* Si$_{27}$C$_{18}$O$_{45}$H$_{54}$ model of porous organosilicate glass (SiCOH) with two methyls for every three silicon atoms, reaction Si-CH3 + H2 → Si-H + CH4 of one molecule with one Si-CH3 bond, after the molecule has cleaved one typical 1.84 Å bond between the attacked Si center with 3 O and 1 C ligands and a leaving C connected to 3 H and 1 Si at 111, 111 and 112 degrees to that bond: r2SCAN+rVV10 (remark: the glass is a bond-switching model) separation between the Si under attack and the incoming molecule's attacking H 1.47 Å
* fluorinated silicate glass (SiOF) containing 7 at.% F (Si$_{36}$F$_8$O$_{68}$ cell), reaction Si-F + H2 → Si-H + HF of one molecule with one Si-F bond, at one 1.59 Å bond picked for a low transition state, with the attacked Si bonded to F at 1.59, O at 1.60, O at 1.60 and O at 1.62 Å, and the leaving F to 1 Si, in the product: r2SCAN+rVV10 (remark: the glass is a bond-switching model) separation between the Si under attack and the incoming molecule's attacking H 1.47 Å